Calculated properties

Calculations on an IrCuO₄(110) slab (space group No. 109) (4.4 Å thin film) with LDA yield an E_vac − E_F of 7.2 eV.
Calculations on As substituting for Si in Ta4SiSe8 (space group F-43m) (1 in 4) with r²SCAN yield a D(E) averaged from about 0.4 eV below to about 0.4 eV above E_F of 0.515 states/eV per atom.
With TASK, we obtain for BaSrSiO₄ (space group No. 11) a calculated max. energy gap near E_F of 7.091 eV and a calculated occupied-unoccupied gap of 7.091 eV.
With HSE06, we obtain for a KO₃I(010) slab (space group No. 11) (9.6 Å thin film) an ionization energy of 7.2 eV.
With HSE06, we obtain for neutral antisite tellurium on the selenium sublattice (Te_Se) (site 5 of 5) in Cd₈S₂Se₅Te (space group No. 8) (simulation box of 32 atoms) an average outward relaxation of the first-neighbor shell around the defect of 0.119 Å and a maximum host-atom displacement Δr_max of 0.171 Å.
With PBEsol, we obtain for Y₃InO (space group No. 194) a formation enthalpy of -1.5 eV per atom.
With SCAN+rVV10, we obtain for a VRhNiZn(110) slab (space group No. 99) (7.7 Å thin film) (remark: doubtful: it includes the strain energy of another functional's geometry) a surface energy per unit area of 2.4 J m-2.
Calculations on a SrCuMnTe₃(001) slab (space group No. 11) (9.0 Å thin film) with PBEsol yield a magnetic moment per atom of 0.7 μ_B/atom.
With LAK, we obtain for ruthenium replacing silicon (Ru_Si) in chalcopyrite MgSiP₂ (site fraction 1/10) (remark: doubtful: it includes the strain energy of another functional's geometry) an energy of substitution of 1.2 eV.
Calculations on CuGa₄Al (space group No. 140) with BEEF-vdW yield a D(E) averaged from about 0.4 eV below to about 0.4 eV above E_F of 0.311 states/eV per atom.
Calculations on Sr₂PtCu₃As₄ (space group No. 115) with LDA (remark: doubtful: it includes the strain energy of another functional's geometry) yield a formation enthalpy of -0.6 eV per atom.
Calculations on the (0001) surface of NpI3 (space group P63/m) (9.1 Å film) with PBEsol (remark: not the ground state) yield a surface energy per unit area of 0.2 J m-2.
With r²SCAN+D3(BJ), we obtain for a neutral vacant magnesium site (Vac_Mg) (next to 8 Mg, 2 Sc and 2 Zr) in Mg₃ScZr₂ (space group No. 12) (simulation box of 36 atoms) a D(E) averaged from about 0.4 eV below to about 0.4 eV above E_F of 0.882 states/eV per atom.
Calculations on LaAuAl₆ (space group No. 123) with WC (remark: doubtful: it includes the strain energy of another functional's geometry) yield a formation enthalpy of -0.4 eV per atom.
Calculations on a HgSn₃SbAs(010) slab (space group No. 11) (6.1 Å thin film) with r²SCAN yield an E_vac − E_F of 4.0 eV.
With PBEsol, we obtain for manganese replacing platinum (Mn_Pt) (site 2 of 2) in CoPt₃Ni₄ (space group No. 123) (x_Mn = 8.33%) a D(E) averaged from about 0.4 eV below to about 0.4 eV above E_F of 1.346 states/eV per atom, a spin polarisation near the Fermi level of -39.85 %, a cell spin magnetic moment of 24.06 μB and a maximum spin magnetic moment on a single atom of 3.541 μB.
With LDA, we obtain for a neutral vacant calcium site (Vac_Ca) (8-fold site) in Ca₃MgAg₂ (space group No. 123) (24-atom host supercell, chemical potentials taken from the elemental phases) (remark: doubtful: it includes the strain energy of another functional's geometry) a formation energy of 1.9 eV.
Calculations on Ag2CoAlS4 (space group C2) with PBEsol+DMFT yield a highest long-lived on-site d-electron moment in the paramagnetic (PM) phase of 1.965 μB and a largest instantaneous d-shell moment m_inst of 2.209 μB.
With HSEsol, we obtain for the (110) surface of VCu3O6 (space group Cmc21) (13.2 Å film) a magnetic moment per atom of 0.2 μ_B/atom.
With PET-OMAD-S (machine-learned potential), we obtain for Nb₂WMo₄ (space group No. 42) a formation enthalpy of 0.0 eV per atom.
With r²SCAN+rVV10, we obtain for scandium replacing zirconium (Sc_Zr) (6-fold site) in hexagonal ZrO (space group No. 189) (x_Sc = 16.7%) a D(E) averaged from about 0.4 eV below to about 0.4 eV above E_F of 0.296 states/eV per atom.
With r²SCAN, we obtain for In₂Al₃GaAs₄Sb₂ (space group No. 1) an average distance from Ga to its 4 nearest neighbors of 2.548 Å.
Calculations on a Co₂Pt₄CuAl(010) slab (space group No. 8) (6.8 Å thin film) with r²SCAN yield a surface energy per unit area of 1.9 J m-2.
Calculations on neutral hydrogen in an interstitial position (Hᵢ) in Ti₂Pt₂Pd (space group No. 127) (30-atom host supercell, chemical potentials taken from the elemental phases) with LDA (remark: doubtful: it includes the strain energy of another functional's geometry) yield a formation energy of -0.4 eV.